Calculated properties

According to r2SCAN meta-GGA, rhombohedral Ba7Hf(BO3)6 [R-3] has a hole mass (in the ab plane) of 8.7 m_e and a hole mass (along c) of 5.3 m_e. According to r2SCAN meta-GGA, Sc3Ni2Cu [P-3m1] has a nearest neighbours (Sc–Ni) of 2.70 Å and a nearest neighbours (Sc–Cu) of 2.75 Å. According to r2SCAN meta-GGA, Tb11Ni4In9 [Cmmm] has a plasma frequency of 2.52 eV, a rms Fermi velocity of 3.42 ×10⁵ m/s, a resistivity times mean free path of 29.1 ×10⁻¹⁶ Ω m², a lowest plasma frequency of 1.70 eV, a highest plasma frequency of 3.54 eV and a resistivity times mean free path along best axis of 15.4 ×10⁻¹⁶ Ω m². At the r2SCAN+rVV10 level, monoclinic C17H17ClN2O2 [Pc] shows an energy above hull of 260 meV/atom, a cohesive energy of 4.91 eV/atom and a density of 1.45 g/cm³. At the r2SCAN meta-GGA level, tetragonal Mg4Au5Sb [P4/mmm] shows an interband ε2 (3 eV) of 5.8 and an interband ε2 (5 eV) of 3.4. At the r2SCAN meta-GGA level, rhombohedral La2Mg15Al2 [R-3m] shows an interband ε2 (0.5 eV) of 86, an interband ε2 (0.75 eV) of 61, an interband ε2 (1 eV) of 61, an interband ε2 (1.25 eV) of 60, an interband ε2 (1.5 eV) of 53 and an interband ε2 (2 eV) of 23. According to r2SCAN meta-GGA, LaIrCuGa2 [P4/nmm] has a field gradient Vzz (La) of -4.29 ×10²¹ V/m², a field gradient's asymmetry (La) of 0.00, a quadrupole coupling size (La) of 21.4 MHz, a highest NQR line (La) of 4.58 MHz, a field gradient Vzz (Cu) of -0.79 ×10²¹ V/m² and a field gradient's asymmetry (Cu) of 0.00. At the r2SCAN meta-GGA level, cubic ScAuZnIn [F-43m] shows a mean Bader basin volume (Sc) of 11.4 Å³, a mean Bader basin volume (Au) of 25.4 Å³, a mean Bader basin volume (Zn) of 17.9 Å³ and a mean Bader basin volume (In) of 19.4 Å³.